Crystal & System & Theory & Remark & Result \\
\hline
Ti(N(CH3)2)2(NH2)Cp adsorbed on N/Ti-terminated TiN(100) & - & r²SCAN+rVV10//rev-vdW-DF2 & the same calculation in rev-vdW-DF2 missed its lab check; some starts fell apart, so it may be short-lived & formation energy w.r.t. Ti(s) + CH4(g) + NH3(g) + H2(g) 5.82 eV \\
low-density a-InGaZnO4 (ρ = 5.24 g/cm³) & H atom (neighbours Ga at 1.61 Å (which has 3 O), Zn at 1.91 Å (2 O); nearest O at 2.81 and 2.85 Å) at an O vacancy holding two H (charge 0; as two H on metals; the missing O was bonded to 1 In, 1 Ga and 1 Zn; nearest metals Ga at 1.7 Å, Zn at 1.8 Å, In at 2.7 Å, Zn at 2.8 Å and In at 3.5 Å) & r2SCAN meta-GGA & such values missed their lab check, which had only other elements; a learned potential made the glass & C_Q(²H) 0.064 MHz; electric-field-gradient (EFG) asymmetry η 0.32 \\